1. RuNiP6 (#12): DFT (r2SCAN) stiffness coefficient c44 101 GPa, stiffness coefficient c55 109 GPa, stiffness coefficient c66 99.3 GPa, stiffness coefficient c15 -5.6 GPa, stiffness coefficient c25 -0.3 GPa, stiffness coefficient c35 6.3 GPa
2. Sn4AlPd2 (#166): DFT (r2SCAN) stiffness coefficient c11 116 GPa, stiffness coefficient c12 78.6 GPa, stiffness coefficient c13 58.2 GPa, stiffness coefficient c33 147 GPa, stiffness coefficient c44 34.7 GPa, stiffness coefficient c14 -0.8 GPa
3. Zr3Ni (P4/mmm): DFT (r2SCAN) stiffness coefficient c11 194 GPa, stiffness coefficient c12 66.8 GPa, stiffness coefficient c13 89.1 GPa, stiffness coefficient c33 148 GPa, stiffness coefficient c44 52.9 GPa, stiffness coefficient c66 31.2 GPa
4. Al8Mn4Th (#139): DFT (r2SCAN) stiffness coefficient c11 240 GPa, stiffness coefficient c12 26.0 GPa, stiffness coefficient c13 38.1 GPa, stiffness coefficient c33 176 GPa, stiffness coefficient c44 68.9 GPa, stiffness coefficient c66 57.9 GPa